Simulation summary

Task: estimate the r2SCAN result for tetragonal ZrMoN (#129).
Answer: λep 0.47, partial λ of the lowest three phonon branches relative to λ_tot 27 %, Tc 1.6 K, anisotropic superconducting transition temperature 1.9 K, Tc^McMillan 1.8 K and Allen-Dynes superconducting critical temperature 1.8 K